crystal & symmetry & case & functional & remark & result \\
\hline
hexagonal MoSe$_{4}$Ti & P$\bar{6}$m2 & +2% strain applied along the [0001] axis & PBE+D3(BJ) & doubtful & mean density of states in a window of roughly ±0.2 eV centred on E$_{F}$ 0.216 states/eV per atom \\
hexagonal As$_{2}$CdK$_{2}$Zn & P$\bar{6}$m2 & - & PBEsol & - & enthalpy of formation -0.39 eV per atom \\